* wurtzite Ga0.75Sc0.25N with La on 8.33% of the cation sites, stress-free, one quasi-random Ga32Sc12La4N48 cell, uniform polarization reversal through the layered hexagonal structure: r2SCAN (remark: not checked against measurements) switching barrier 264.6 meV per formula unit, energy of the reversed state relative to the start, with the dopants left in place 11.9 meV per formula unit, spontaneous polarization (half the charge switched along c) 113.0 μC/cm²
* (Ca, V)-codoped w-AlN with Ca on 4.17% and V on 2.08% of cation sites, 0 GPa, one Al₄₅Ca₂VN₄₈ quasirandom supercell, lowest of the unconstrained ferroelectric switching paths found, 48 formula units: r2SCAN (remark: not checked against measurements) switching barrier 81.5 meV per formula unit
* polar orthorhombic (Pca21) ZrO2 with Sn on 12.5% of the cation sites, stress-free, one quasi-random Zr28Sn4O64 cell, uniform polarization reversal with oxygen crossing the cation planes, through Pbcm: r2SCAN (remark: not checked against measurements) switching barrier 145.5 meV per formula unit, energy of the reversed state relative to the start, with the dopants left in place 0.3 meV per formula unit, spontaneous polarization (half the charge switched along c) 75.4 μC/cm²
* HfO₂, polar orthorhombic phase (Pca21), (011) film at -1% in-plane biaxial strain, single-domain switching via the tetragonal structure: r²SCAN+rVV10 (remark: not checked against measurements) switching barrier 83.3 meV per formula unit, spontaneous polarization (half the charge switched along c) 56.1 μC/cm², spontaneous polarization (normal to the film) 40.0 μC/cm²
* Hf₀.₂₅Zr₀.₇₅O₂, polar orthorhombic phase (Pca21), σ = 0, Zr₂₄Hf₈O₆₄ SQS (one configuration), homogeneous P reversal through P4_2/nmc: r²SCAN+rVV10 (remark: not checked against measurements) switching barrier 51.6 meV per formula unit, spontaneous polarization (half the charge switched along c) 53.7 μC/cm²
* wurtzite AlN with Sc on 33.3% of the cation sites, with the dopants filling whole columns along c, stress-free, Al32Sc16N48 cell, lowest unconstrained path found for polarization reversal in 48 formula units: r2SCAN (remark: not checked against measurements) switching barrier 74.6 meV per formula unit
* Ba-doped polar orthorhombic HfO₂ (Pca2₁) with Ba on 3.12% of cation sites and charge-compensating vacancies on 1.56% of O sites, (001) film, in-plane biaxial strain 0%, a single quasi-random Hf₃₁BaO₆₃ configuration, best (lowest) unconstrained path found for reversing P in 32 f.u.: LDA (remark: not checked against measurements) switching barrier 35.8 meV per formula unit
* Ga₀.₇₅Sc₀.₂₅N (wurtzite), Lu content 4.17% of cation sites, zero stress, one Ga₃₄Sc₁₂Lu₂N₄₈ SQS supercell, coherent switching path through the planar layered-hexagonal structure: r²SCAN+rVV10 (remark: not checked against measurements) switching barrier 240.2 meV per formula unit, energy of the reversed state relative to the start, with the dopants left in place 3.8 meV per formula unit, spontaneous polarization (half the charge switched along c) 118.2 μC/cm²
* polar orthorhombic (Pca21) Hf0.5Zr0.5O2 with Sc on 6.25% of the cation sites and compensating vacancies on 1.56% of the O sites, (111) film at +1% biaxial strain, one quasi-random Hf15Zr15Sc2O63 cell, uniform polarization reversal with oxygen crossing the cation planes, through Pbcm: r2SCAN (remark: not checked against measurements) switching barrier 165.2 meV per formula unit, energy of the reversed state relative to the start, with the dopants left in place -0.5 meV per formula unit, spontaneous polarization (half the charge switched along c) 69.2 μC/cm²
* ZrO₂:Te (Pca2₁, Te on 12.5% of cation sites), cell relaxed to zero stress, single Zr₂₈Te₄O₆₄ SQS, all units switched together through Pbcm, oxygen penetrating the cation planes: LDA (remark: not checked against measurements) switching barrier 155.1 meV per formula unit, energy of the reversed state relative to the start, with the dopants left in place -0.6 meV per formula unit, spontaneous polarization (half the charge switched along c) 73.5 μC/cm²
* ZnO (wurtzite), Mg content 25% of cation sites, 0 GPa, one Zn₃₆Mg₁₂O₄₈ quasirandom supercell, lowest of the unconstrained ferroelectric switching paths found, 48 formula units: LDA (remark: not checked against measurements) switching barrier 62.5 meV per formula unit
* HfO₂:Ce (Pca2₁, Ce on 6.25% of cation sites), Hf₃₀Ce₂O₆₄ SQS (one configuration), (001) film strained biaxially by 0%, collective polarization reversal, o-t-o path: PBEsol (remark: not checked against measurements) switching barrier 68.5 meV per formula unit, energy of the reversed state relative to the start, with the dopants left in place 2.8 meV per formula unit, spontaneous polarization (half the charge switched along c) 51.7 μC/cm²
* polar orthorhombic (Pca2_1) ZrO₂, Ga on 3.12% of cation sites, Sc on 3.12% of cation sites, compensating O vacancies on 1.56% of O sites, cell relaxed to zero stress, single Zr₃₀GaScO₆₃ SQS, all units switched together through Pbcm, oxygen penetrating the cation planes: r²SCAN+rVV10 (remark: not checked against measurements) switching barrier 119.6 meV per formula unit, energy of the reversed state relative to the start, with the dopants left in place 2.3 meV per formula unit, spontaneous polarization (half the charge switched along c) 68.0 μC/cm²
* Ba-doped polar orthorhombic ZrO₂ (Pca2₁) with Ba on 3.12% of cation sites and charge-compensating vacancies on 1.56% of O sites, film orientation (001), biaxial strain -3%, one Zr₃₁BaO₆₃ SQS, switching path: uniform, via Pbcm, oxygen through the cation planes: HSE06 on r²SCAN+rVV10 geometries (remark: not checked against measurements) switching barrier 113.9 meV per formula unit
* polar orthorhombic (Pca21) HfO2 with Sr on 3.12% of the cation sites and compensating vacancies on 1.56% of the O sites, (111) film at -2% biaxial strain, one quasi-random Hf31SrO63 cell, uniform polarization reversal with the polar and spacer layers swapping roles: r2SCAN (remark: not checked against measurements) switching barrier 58.6 meV per formula unit, energy of the reversed state relative to the start, with the dopants left in place 31.2 meV per formula unit, spontaneous polarization (half the charge switched along c) 50.4 μC/cm²
* polar orthorhombic (Pca21) Hf0.5Zr0.5O2 with Mn on 6.25% of the cation sites and compensating vacancies on 3.12% of the O sites, stress-free, one quasi-random Hf15Zr15Mn2O62 cell, uniform polarization reversal with oxygen crossing the cation planes, through Pbcm: LDA (remark: not checked against measurements) switching barrier 134.7 meV per formula unit, energy of the reversed state relative to the start, with the dopants left in place 1.2 meV per formula unit, spontaneous polarization (half the charge switched along c) 64.7 μC/cm²